First-principles data

HfZr (Pm-3m), 3 GPa
functional: rev-vdW-DF2
atomic volume: 21.5 Å3/atom

Nb3O8W (Cmmm), 3 GPa
functional: PET-MAD-S 1.6 (machine-learned potential)
atomic volume: 11.5 Å3/atom